First-principles data

crystal	case	functional	mean bond length from Ge to the ligand's alcohol O [Å]	mean bond length from Ge to the ligand's carboxyl O [Å]	mean bond length from Ge to hydroxide [Å]	number of hydrogen bonds donated to the outer waters	number of hydrogen bonds accepted from the outer waters
aqueous [Ge(C4H3O5)(OH)3]²⁻ ion	trigonal bipyramidal, singlet, ligand bound by 1 alcohol O and 1 carboxyl O; ligand, in any protonation state: L-malate	B3LYP-D4/C-PCM with 12 explicit outer waters	1.832	2.063	1.807	2	9